interstitial O near the interface of amorphous HfO2 on amorphous InGa3Zn2O8, 1.0 Å into the amorphous InGa3Zn2O8 from interface 2, bonded to 1 Hf + 1 In + 2 O at charge +2, bonded to 2 Hf + 1 In at charge -2 by DFT-HSE06 (remark: one site in one model; a metastable level; the defect moves or rebonds away from this site; not converged with the cell's size; this method missed its lab check; includes rebonding) -> unrelaxed trap level (-1 → -2, initial-state geometry) above the valence band top of amorphous InGa₃Zn₂O₈ 3.49 eV, lattice relaxation energy following the vertical -1 → -2 transition 2.00 eV, unrelaxed trap level (-2 → -1, initial-state geometry) above the valence band top of amorphous InGa₃Zn₂O₈ 0.34 eV, lattice relaxation energy following the vertical -2 → -1 transition 1.15 eV, configuration-coordinate difference ΔQ between the -1 and -2 charge states 6.4 amu^½ Å